DFT results

the NCO⁻ + SiCl₂ fragmentation channel in DEA to gaseous SiCl₂(NCO) was studied in r2SCAN-D4//ωB97X-D3(BJ) (remark: not checked against measurements), where its thermochemical threshold at 0 K equals 0.01 eV. Within r2SCAN ΔSCF, C on Si's site next to interstitial O in diamond cubic Si (Fd-3m) (charge 0, atom: Si with 1 O at 1.61 Å, 1 C at 1.95 Å and 2 Si at 2.39 Å, 1.6 Å from the defect) (remark: such values missed their lab check; one k-point can split like atoms by about 0.3 eV; the frozen core may make Si's shifts 10 to 20% too large) is found to have a Si 2p core-level shift relative to the perfect crystal of 1.21 eV, an initial-state contribution to the Si 2p core-level shift relative to the perfect crystal of 0.83 eV and a final-state term of the Si 2p CLS (referenced to the defect-free bulk) of 0.38 eV. gaseous TiCpMe2 (name: (cyclopentadienyl)dimethyltitanium) was studied in binary-encounter-Bethe (BEB) theory on Hartree-Fock orbitals with an ωB97M-V threshold (remark: not checked against measurements; Hartree-Fock's electronic state may differ from DFT's), where its peak electron-impact TICS equals 21.2 Å² and its E(σ_max) for electron-impact ionization equals 71 eV. Within r²SCAN, vacancy-mediated Ru diffusion in NbN (P6̄m2) (Nb sublattice, paired with V_Nb, rich limits at the elemental references or the onset of spontaneous vacancy formation, other compounds not considered) (remark: this method missed its lab check; diffusion in real samples may be far faster) is found to have an E_a for diffusion, equilibrium c_v, Nb-rich of 5.72 eV and an E_a for diffusion, equilibrium c_v, N-rich of 3.06 eV. scission of surface-bound Ru(PF₂)₂(PF₃) into surface-bound Ru(PF₂)(PF₃) and PF₂ on Ru(0001) was studied in harmonic transition-state theory on r2SCAN+rVV10//rev-vdW-DF2 (remark: the same calculation in rev-vdW-DF2 missed its lab check on barriers), where its log₁₀(k_−1/s⁻¹), reverse step, per site with θ = 1 for each reacting adsorbate, T = 300 °C equals 6.2. B in place of one Si atom 0.3 Å below the Si-terminated C49-TiSi2(021) surface (axes a < c < b, B relaxes off the site) was studied in rev-vdW-DF2 (remark: this method missed its lab check on pure metals; the real surface would probably be partly covered by its own adatoms), where its substitution energy of B for Si (B referenced to gas-phase BH₃ minus 3/2 H₂, Si to solid Si) equals 0.20 eV and its energy of segregation from the corresponding site 5.1 Å deep to this site (negative if favorable) equals -0.04 eV. Within HSE06 on r2SCAN geometries, an O atom (bonded to 3 In and 1 Zn at 1.99 to 2.20 Å) in amorphous indium zinc oxide with an atomic In:Zn ratio of 2:1 (quenched, defect-free, sample ID 1) (remark: such values missed their lab check; a learned potential made the glass) is found to have a NQCC C_Q for ¹⁷O of 1.83 MHz. Within transition-state theory on r2SCAN+rVV10, the reaction N-H* + HfCp(NMe2)3 → N-Hf(C5H5)(NMe2)2* + HNMe2 (HfCp(NMe2)3 = (cyclopentadienyl)tris(dimethylamido)hafnium) at a full inhibitor layer of 2,2,6,6-tetramethyl-3,5-heptanedione (enol) (bound by Hthd + NH2* → C11H19O2* + NH3; 1.7 per nm²) on a-Si₃N₄ slab terminated by NH₂ (4.3 nm⁻²) and NH (4.3 nm⁻²) (1.16 nm² periodic slab, gas held at 10 Pa) (remark: not checked against measurements; from a constrained structure, not a true saddle; its edge-sharing tetrahedra may be unusually reactive; one patch of a glass that a learned potential made; the final products' energy is unknown; the slab has a lower form; with estimated vibrations) is found to have a log10(net TOF / s⁻¹) at 150 °C, without competing reactions of -81.9, a log10(net TOF / s⁻¹) at 250 °C, without competing reactions of -67.1 and a log10(net TOF / s⁻¹) at 350 °C, without competing reactions of -57.0. Within scalar-relativistic MP2, an isolated pair of neutral Y and Sn atoms (lowest electronic state found, head-on collision, by centre-of-mass energy) (remark: not checked against measurements) is found to have a minimum interatomic separation R_min in a collision at 1000 eV of 0.696 Å and a minimum interatomic separation R_min in a collision at 3000 eV of 0.4903 Å. the gas-phase EI fragmentation pathway MnI₂ + e⁻ → MnI + I⁺ + 2e⁻ was studied in B2GP-PLYP-D3(BJ)//ωB97X-D3(BJ) (remark: not checked against measurements; includes a large, rough spin-orbit shift), where its thermochemical threshold at 0 K equals 13.52 eV. Within r2SCAN+rVV10 on r2SCAN geometries, an extra Rh atom in amorphous HfO2 (charge 0, mean over cells' lowest sites) (remark: not checked against measurements; a learned potential made the glass; the glass settled further in some cells) is found to have an E_sol vs. bulk Rh of 2.16 eV and an incorporation energy relative to an isolated Rh atom of -3.63 eV. Within PBEsol (partly with r2SCAN force constants) + T-matrix and Boltzmann transport, interstitial H in AlSb (F-43m) (charge -1, no free-carrier scattering) (remark: the same calculation in r2SCAN missed its lab check on dopants that give free carriers; the defect's scattering is probably a little low) is found to have a critical defect concentration for a 10% drop in κ_L at 300 K of 1e+19 per cm³ and a critical defect concentration for a 50% drop in κ_L at 300 K of 1.5e+20 per cm³. the reaction Rh(cod)(Cp)* → Rh(cyclo[CCHCHCHCH])(cod)* + H* on Rh(111) precovered with 3.8 NH per nm² (1.57 nm² cell, cod: 1,5-cyclooctadiene) was studied in rev-vdW-DF2 (remark: this method missed its lab check on clean surfaces' barriers; it binds differently on the clean surface), where its transition-state energy relative to that on the clean surface, both referenced to the gas phase equals 0.30 eV. An O atom (bonded to 1 Ga and 2 Zn; 3.22 Å from the defect) at an O vacancy holding one H (charge -1; as H on metal; the missing O was bonded to 2 Ga and 1 Zn; nearest metals Ga at 1.4 Å, Zn at 1.5 Å, Ga at 2.1 Å, Zn at 3.1 Å and Ga at 3.3 Å) in amorphous Ga-Zn oxide (Ga:Zn = 2:1) was studied in HSE06 on r2SCAN geometries (remark: such values missed their lab check; a learned potential made the glass; metals trap two of the electrons, and in HSE06 such forms are almost never as stable as charge +1), where its NQCC C_Q for ¹⁷O equals 5.45 MHz. Within DD-RSH-CAM, a Bi dopant on an Al site in 2H-AlN (remark: spin-orbit coupling matters here, and is left out; a charge may not be stable) is found to have an E(-3/-4) - E_VBM of 6.35 eV and an E_CBM - E(-3/-4) of 0.04 eV. Within r2SCAN+rVV10, layer-doped Pca21 ZrO₂ (Y cation fraction 6.25%, adjacent cation planes parallel to the ab plane filled in succession, charge compensated by vacancies on 1.56% of the O sublattice) (mechanically free, Zr₃₀Y₂O₆₃ cell, lowest of the unconstrained pathways found for reversing the polarization of 32 formula units) (remark: not checked against measurements) is found to have a ferroelectric switching energy barrier of 15.2 meV per formula unit. the gas-phase reaction TiCl3(OtBu) → TiCl3 + OtBu was studied in a collision-limit estimate on ωB97M-V//PBE0-D3(BJ) (remark: not checked against measurements; unsure, as CCSD(T) disagrees), where its log₁₀ of the upper-bound high-pressure-limit rate coefficient in s⁻¹ at 200 °C equals -23.8, its log₁₀ of the upper-bound high-pressure-limit rate coefficient in s⁻¹ at 300 °C equals -16.3 and its log₁₀ of the upper-bound high-pressure-limit rate coefficient in s⁻¹ at 400 °C equals -11.1. L12 NbRh₃ (r2SCAN-relaxed structure) was studied in r2SCAN with spin–orbit coupling + Boltzmann transport with a constant mean free path (remark: the same calculation in r2SCAN missed its lab check), where its ordinary Hall coefficient R_0 in the weak-field limit at 295 K (negative for electron-like carriers) equals 0.964 ×10⁻¹⁰ m³/C. one Cu adatom on free-standing monolayer h-BN with a four-atom hole (one N and its three neighbours) whose 6 rim atoms are replaced by O was studied in RPBE on r2SCAN+rVV10 geometries (remark: the same calculation in r2SCAN+rVV10 missed its lab check), where its E_b at the lowest-energy site, relative to the free atom (positive = bound) equals -0.22 eV, its saddle-point energy for passing through, measured from the free-atom limit equals 0.94 eV, its ΔE at the most stable site, relative to an adatom on the defect-free sheet equals 0.10 eV and its ΔE_TS for passing through the sheet (ref. adatom on pristine sheet) equals 0.82 eV. the gas-phase dissociation SiH3(Me-amd) → SiH2(Me-amd) + H (Me-amd: N,N'-dimethylacetamidinato) was studied in B2GP-PLYP-D3(BJ)//ωB97X-D3(BJ) (remark: not checked against measurements), where its bond dissociation energy at 0 K equals 3.80 eV. Within ωB97M-V//PBE0-D3(BJ), the gas-phase reaction GaMe2(NHEt) → GaMe2(NH2) + C2H4 (remark: not checked against measurements; a lower saddle may have been missed) is found to have a one-step enthalpic barrier at 298 K of 288.3 kJ/mol, an activation Gibbs energy ΔG‡ at 298 K and 1 bar for a single step of 287 kJ/mol, an activation Gibbs energy ΔG‡ at 500 K and 1 bar for a single step of 286 kJ/mol and an activation Gibbs energy ΔG‡ at 700 K and 1 bar for a single step of 286 kJ/mol. Within r²SCAN, a native Ru interstitial in RuAl (Pm3̄m) (remark: not checked against measurements; uses lower magnetic states in which it wasn't relaxed) is found to have an activation volume for migration of 0.1 Å^3, an effective attempt frequency ν* from the Vineyard formula of 5.6 THz and an imaginary mode frequency at the transition state (absolute value) of 1.2 THz. rocksalt-phase AlN, O on 6.25% of anion sites, compensating cation vacancies on 2.08% of cation sites (Al₄₇N₄₅O₃ supercell, cell shape and volume relaxed to zero stress) was studied in LDA (remark: not checked against measurements), where its a equals 4.007 Å. the elementary step SiBr₂N(CH₃)₂* + * → N(CH₃)₂* + SiBr₂* on Si-terminated NbSi₂(101̄2) was studied in RPBE//rev-vdW-DF2 (remark: not checked against measurements), where its ΔE_rxn (species adsorbed separately) equals 0.16 eV.